Calculations on InAl3N3Sb in Pm (on the lattice of InAl3N3As) with DFT-HSE06 (remark: without LO-TO splitting) yield a maximum zone-center phonon frequency (no LO-TO splitting) of 789 cm⁻¹. With r²SCAN+rVV10, we obtain for monoclinic HfSnPt₂Se₈ in P2/m, no. 10 a lowest q = 0 optical phonon frequency ν_opt (minus sign if imaginary) of -62.68 cm⁻¹. With WC, we obtain for fluorite-type PtSn₂ a density of states within about 0.2 eV of the Fermi energy of 0.348 states/eV per atom and an average v_F of 8.992 10⁵ m/s. Calculations on PbRe2O6 in P-31m with DFT (LDA) yield a net magnetic moment μ of 0.16 μ_B/atom. Calculations on Al2TeSe in R3m with MACE-MPA-0+D3(BJ) (machine-learned potential) yield a lowest q = 0 optical phonon frequency ν_opt (minus sign if imaginary) of 59.20 cm⁻¹. Calculations on tetragonal PdPt₂Al₃ in P4/mmm, no. 123 with DFT-HSE06 yield a lowest q = 0 optical phonon frequency ν_opt (minus sign if imaginary) of 59.75 cm⁻¹. Calculations on rhombohedral Ru₂AlCu in R3̄m, no. 166 with DFT-PBEsol yield an elastic constant C13 of 140.5 GPa, an elastic constant C33 of 395.4 GPa, an elastic constant C44 of 76.67 GPa, a ν_H of 0.347, a longitudinal sound velocity v_l (polycrystalline) of 5.936 km s⁻¹ and a polycrystalline transverse sound velocity of 2.872 km s⁻¹. With DFT-PBEsol, we obtain for trigonal Ca₂MgS₃ in P3̄m1, no. 164 a Θ_D (elastic) of 478.0 K. With HISS, we obtain for cubic Rb₂AgAlBr₆ in Fm3̄m, no. 225 a computed E_g^dir of 3.016 eV. Calculations on tetragonal CaCo₂GeP in I4mm, no. 107 with DFT-PBEsol yield a heat of formation of -0.76 eV atom⁻¹. Calculations on rhombohedral YScIn₂N₄ in R3̄m, no. 166 (at a pressure of 15 GPa) with DFT-r2SCAN yield a mean atomic volume of 12.0 Å³ per atom. With PET-OMat-S (machine-learned potential), we obtain for BaMg3SnN4 in Cm (remark: without LO-TO splitting) a maximum zone-center phonon frequency (no LO-TO splitting) of 646 cm⁻¹.